Crystal & Symmetry & Case & Theory & Remark & Formation energy from the elements [eV/atom] & lab value \\
\hline
WSSe & P-3m1, #164 & - & optB88-vdW & - & -0.77 & - \\
Ba2CuTe3 & P-6 & - & r²SCAN & - & -0.99 & - \\
GeGaSbSe4 & I-4m2, #119 & - & PET-OMAD-S (machine-learned potential) & - & -0.20 & - \\
Pb5SSe4 & R3m, #160 & - & PET-OMat-S (machine-learned potential) & doubtful: it relaxed to a cell whose proportions differ from the given one's by over 8% & -0.42 & - \\
PbGeS3 & Cm, #8 & - & LDA & - & -0.31 & - \\
YAuOSe & R3m & - & PBEsol & - & -1.51 & - \\
Cu2MnSnTe4 & I-42m & - & PBEsol & - & -0.06 & - \\
CrTi3MoN5 & I4mm & - & PET-OMat-S (machine-learned potential) & not the ground state & -1.20 & - \\
PtPdTi2Ge4 & Pm & - & PBE & - & -0.44 & - \\
CdHgSe2 & P3m1 & - & LDA & doubtful: it includes the strain energy of another functional's geometry & -0.34 & - \\
Pb2BiNbO6 & P4/mmm & - & LAK & doubtful: it includes the strain energy of another functional's geometry & -1.67 & - \\
ScCu2GaO4 & P312, #149 & - & SevenNet-0 (machine-learned potential) & - & -1.87 & - \\
InAg4Cd2Sn & R-3m, #166 & - & PET-OMAD-S (machine-learned potential) & - & 0.00 & - \\
Pb2SiC & P-6m2, #187 & - & rev-vdW-DF2 & doubtful: it relaxed to a cell whose proportions differ from the given one's by over 8% & 1.70 & - \\
α-quartz SiO2 & P3121 & - & r2SCAN+D4 & - & -3.09 & formation enthalpy = -910.94 kJ/mol (alpha, 298 K) \\
BiMnO3 & C2/m & - & rev-vdW-DF2 & - & -1.49 & - \\
Ge3S2Se & P-3m1, #164 & - & LDA & - & -0.38 & - \\
Cs2PbPBr & Cmmm & - & SCAN & - & -0.73 & - \\
CdInAlO4 & R3m, #160 & - & MACE-MPA-0 (machine-learned potential) & - & -2.03 & - \\
TiSiO4 & P2 & - & PBE & - & -2.91 & - \\
MnVSb2 & P-3m1, #164 & - & PET-OMat-S (machine-learned potential) & - & -0.01 & - \\
WSiC2 & P3m1 & P3m1 order with 25% unlike pairs & PBEsol & - & 0.23 & - \\
Au4MgGe & P-6m2 & - & SevenNet-l3i5 (machine-learned potential) & - & -0.21 & - \\
InGa2SbAs2 & P3m1, #156 & - & LDA & - & -0.19 & - \\